Calculated properties

Q: What does r2SCAN+rVV10 give for Au2SbSr2 in Immm, orthorhombic?
A: The imaginary part of the interband dielectric function at 3 eV is 8.7 and the imaginary part of the interband dielectric function at 5 eV is 5.4.

Task: estimate the r²SCAN result for Hf3Ir2Sn3 in P-62m, hexagonal.
Answer: imaginary part of the interband dielectric function at 3 eV 19 and imaginary part of the interband dielectric function at 5 eV 13

Task: estimate the r²SCAN result for Al2CuPt4Y in R-3m, rhombohedral.
Answer: imaginary part of the interband dielectric function at 0.5 eV 60, imaginary part of the interband dielectric function at 0.75 eV 44, imaginary part of the interband dielectric function at 1 eV 42, imaginary part of the interband dielectric function at 1.25 eV 29, imaginary part of the interband dielectric function at 1.5 eV 28 and imaginary part of the interband dielectric function at 2 eV 20

Q: What does r²SCAN give for IrPd in Pmmn, orthorhombic?
A: The imaginary part of the interband dielectric function at 0.5 eV is 162, the imaginary part of the interband dielectric function at 0.75 eV is 116, the imaginary part of the interband dielectric function at 1 eV is 109, the imaginary part of the interband dielectric function at 1.25 eV is 92, the imaginary part of the interband dielectric function at 1.5 eV is 57 and the imaginary part of the interband dielectric function at 2 eV is 33.

Q: What does r²SCAN give for PPtY in P63/mmc, hexagonal?
A: The imaginary part of the interband dielectric function at 0.5 eV is 16, the imaginary part of the interband dielectric function at 0.75 eV is 31, the imaginary part of the interband dielectric function at 1 eV is 24, the imaginary part of the interband dielectric function at 1.25 eV is 20, the imaginary part of the interband dielectric function at 1.5 eV is 14 and the imaginary part of the interband dielectric function at 2 eV is 8.5.

Q: What does r²SCAN give for Rh4GeSi3 in Pm?
A: The imaginary part of the interband dielectric function at 3 eV is 18 and the imaginary part of the interband dielectric function at 5 eV is 11.

Task: estimate the r2SCAN+rVV10 result for AgRh2Te4 in Fd-3m, cubic.
Answer: imaginary part of the interband dielectric function at 3 eV 11 and imaginary part of the interband dielectric function at 5 eV 5.6

Task: estimate the r²SCAN result for BaInMg2Sn in P4/nmm, tetragonal.
Answer: imaginary part of the interband dielectric function at 0.5 eV 11, imaginary part of the interband dielectric function at 0.75 eV 17, imaginary part of the interband dielectric function at 1 eV 13, imaginary part of the interband dielectric function at 1.25 eV 12, imaginary part of the interband dielectric function at 1.5 eV 14 and imaginary part of the interband dielectric function at 2 eV 16

Q: What does r²SCAN give for ZrNiSn in P63mc?
A: The imaginary part of the interband dielectric function at 3 eV is 17 and the imaginary part of the interband dielectric function at 5 eV is 13.

Task: estimate the r²SCAN result for GaRuTa6 in Pm-3, cubic.
Answer: imaginary part of the interband dielectric function at 3 eV 19 and imaginary part of the interband dielectric function at 5 eV 11

Task: estimate the r²SCAN result for GaPdSr in P21/c, monoclinic.
Answer: imaginary part of the interband dielectric function at 0.5 eV 72, imaginary part of the interband dielectric function at 0.75 eV 54, imaginary part of the interband dielectric function at 1 eV 35, imaginary part of the interband dielectric function at 1.25 eV 23, imaginary part of the interband dielectric function at 1.5 eV 21 and imaginary part of the interband dielectric function at 2 eV 14

Task: estimate the r²SCAN result for Fe2NiPd in I4/mmm, tetragonal.
Answer: imaginary part of the interband dielectric function at 3 eV 17 and imaginary part of the interband dielectric function at 5 eV 5.9

Task: estimate the r²SCAN result for CaGePd in P-62m, hexagonal.
Answer: imaginary part of the interband dielectric function at 3 eV 9.5 and imaginary part of the interband dielectric function at 5 eV 7.0

Q: What does r²SCAN give for Hf3MnRh2 in P4/mmm, tetragonal?
A: The imaginary part of the interband dielectric function at 0.5 eV is 36, the imaginary part of the interband dielectric function at 0.75 eV is 25, the imaginary part of the interband dielectric function at 1 eV is 22, the imaginary part of the interband dielectric function at 1.25 eV is 24, the imaginary part of the interband dielectric function at 1.5 eV is 23 and the imaginary part of the interband dielectric function at 2 eV is 17.

Q: What does r2SCAN+rVV10 give for Bi8Se3 in R-3m, rhombohedral?
A: The imaginary part of the interband dielectric function at 0.5 eV is 44, the imaginary part of the interband dielectric function at 0.75 eV is 31, the imaginary part of the interband dielectric function at 1 eV is 28, the imaginary part of the interband dielectric function at 1.25 eV is 25, the imaginary part of the interband dielectric function at 1.5 eV is 25 and the imaginary part of the interband dielectric function at 2 eV is 32.

Task: estimate the r²SCAN result for In2PPt8 in P4/mmm, tetragonal.
Answer: imaginary part of the interband dielectric function at 3 eV 14 and imaginary part of the interband dielectric function at 5 eV 7.5

Q: What does r²SCAN give for Hf2Rh3Ti in P-3m1, trigonal?
A: The imaginary part of the interband dielectric function at 0.5 eV is 47, the imaginary part of the interband dielectric function at 0.75 eV is 27, the imaginary part of the interband dielectric function at 1 eV is 16, the imaginary part of the interband dielectric function at 1.25 eV is 11, the imaginary part of the interband dielectric function at 1.5 eV is 9.6 and the imaginary part of the interband dielectric function at 2 eV is 6.8.

Q: What does r²SCAN give for GeLi in I41/amd, tetragonal?
A: The imaginary part of the interband dielectric function at 0.5 eV is 65, the imaginary part of the interband dielectric function at 0.75 eV is 43, the imaginary part of the interband dielectric function at 1 eV is 32, the imaginary part of the interband dielectric function at 1.25 eV is 22, the imaginary part of the interband dielectric function at 1.5 eV is 21 and the imaginary part of the interband dielectric function at 2 eV is 26.

Q: What does r²SCAN give for In2Pd9Y in P4/mmm, tetragonal?
A: The imaginary part of the interband dielectric function at 3 eV is 12 and the imaginary part of the interband dielectric function at 5 eV is 6.7.

Q: What does r²SCAN give for IrPtRhZr in Pmmm, orthorhombic?
A: The imaginary part of the interband dielectric function at 3 eV is 27 and the imaginary part of the interband dielectric function at 5 eV is 11.

Task: estimate the r²SCAN result for Ni2RuIrAl4 in R-3m.
Answer: imaginary part of the interband dielectric function at 3 eV 10 and imaginary part of the interband dielectric function at 5 eV 5.5

Q: What does r²SCAN give for Y3Pd2In in P4/mmm?
A: The imaginary part of the interband dielectric function at 3 eV is 8.7 and the imaginary part of the interband dielectric function at 5 eV is 8.9.

Q: What does r²SCAN give for AuMo4Ta5 in P4/mmm, tetragonal?
A: The imaginary part of the interband dielectric function at 0.5 eV is 93, the imaginary part of the interband dielectric function at 0.75 eV is 62, the imaginary part of the interband dielectric function at 1 eV is 45, the imaginary part of the interband dielectric function at 1.25 eV is 41, the imaginary part of the interband dielectric function at 1.5 eV is 31 and the imaginary part of the interband dielectric function at 2 eV is 23.

Task: estimate the r²SCAN result for GaLaPd in P-62m, hexagonal.
Answer: imaginary part of the interband dielectric function at 0.5 eV 68, imaginary part of the interband dielectric function at 0.75 eV 48, imaginary part of the interband dielectric function at 1 eV 31, imaginary part of the interband dielectric function at 1.25 eV 29, imaginary part of the interband dielectric function at 1.5 eV 26 and imaginary part of the interband dielectric function at 2 eV 21

Task: estimate the r²SCAN result for BaLaSn in I4/mmm.
Answer: imaginary part of the interband dielectric function at 3 eV 8.4 and imaginary part of the interband dielectric function at 5 eV 6.1

Task: estimate the r²SCAN result for AgMg8Pt2 in Imm2, orthorhombic.
Answer: imaginary part of the interband dielectric function at 0.5 eV 106, imaginary part of the interband dielectric function at 0.75 eV 50, imaginary part of the interband dielectric function at 1 eV 40, imaginary part of the interband dielectric function at 1.25 eV 22, imaginary part of the interband dielectric function at 1.5 eV 14 and imaginary part of the interband dielectric function at 2 eV 16

Q: What does r²SCAN give for face-centered cubic hafnium?
A: The imaginary part of the interband dielectric function at 3 eV is 12 and the imaginary part of the interband dielectric function at 5 eV is 10.

Q: What does r²SCAN give for AlBaGe in P-6m2, hexagonal?
A: The imaginary part of the interband dielectric function at 0.5 eV is 0.03, the imaginary part of the interband dielectric function at 0.75 eV is 2.3, the imaginary part of the interband dielectric function at 1 eV is 15, the imaginary part of the interband dielectric function at 1.25 eV is 8.9, the imaginary part of the interband dielectric function at 1.5 eV is 5.5 and the imaginary part of the interband dielectric function at 2 eV is 14.

Q: What does r²SCAN give for BaAu2Si2 in Fddd?
A: The imaginary part of the interband dielectric function at 3 eV is 11 and the imaginary part of the interband dielectric function at 5 eV is 5.8.

Q: What does r²SCAN give for BIn2Mg2Rh4 in I4/mmm, tetragonal?
A: The imaginary part of the interband dielectric function at 3 eV is 10 and the imaginary part of the interband dielectric function at 5 eV is 8.1.

Q: What does r²SCAN give for In6IrSr in Pmma, orthorhombic?
A: The imaginary part of the interband dielectric function at 0.5 eV is 65, the imaginary part of the interband dielectric function at 0.75 eV is 57, the imaginary part of the interband dielectric function at 1 eV is 39, the imaginary part of the interband dielectric function at 1.25 eV is 34, the imaginary part of the interband dielectric function at 1.5 eV is 36 and the imaginary part of the interband dielectric function at 2 eV is 25.

Task: estimate the r²SCAN result for Ca3NiSn4 in Pmmn, orthorhombic.
Answer: imaginary part of the interband dielectric function at 3 eV 13 and imaginary part of the interband dielectric function at 5 eV 6.6